Simulation summary

Crystal & Case & Method & Remark & Quadrupole coupling eQVzz/h of ⁹¹Zr [MHz] & Field-gradient asymmetry η & Net spin on the atom (in its Voronoi cell) [electrons] & Net s spin on the atom (in its PAW sphere) [electrons] & Net p spin on the atom (in its PAW sphere) [electrons] & Net d spin on the atom (in its PAW sphere) [electrons] \\
\hline
monoclinic ZrO$_{2}$ & nearest-neighbor Ti$_{\mathrm{Zr}}$–O$_{\mathrm{i}}$ pair, charge -1, spin 1/2, about C1 symmetry, nucleus: Zr with 8 O at 2.07 to 2.35 Å, 2.13 Å from the atom with the most spin & HSE06 & this charge is never the stable one & 25.5 & 0.05 & -0.018 & -0.004 & -0.001 & -0.014 \\